Ti4GeSbN2 in No. 187; DFT-r2SCAN; hyperbolic window width: 0.00 eV; mean imaginary part of the interband dielectric function from 800 to 2500 nm: 36